First-principles data

With HSE06, we obtain for RbRe3Br10 (C2/m) a calculated Eg^dir of 1.54 eV, a calculated fundamental gap including spin–orbit effects of 1.51 eV and a calculated minimum direct band gap with spin-orbit coupling of 1.52 eV.
With HSE06, we obtain for Na2Ni(CO3)2 (R-3) a calculated Eg^dir of 5.17 eV.
With HSE06, we obtain for Ba2InRhO6 (Fm-3m) a calculated Eg^dir of 1.36 eV.
With HSE06, we obtain for titanium pyrophosphate (P21/c) a calculated Eg^dir of 4.64 eV and a calculated fundamental gap including spin–orbit effects of 4.63 eV.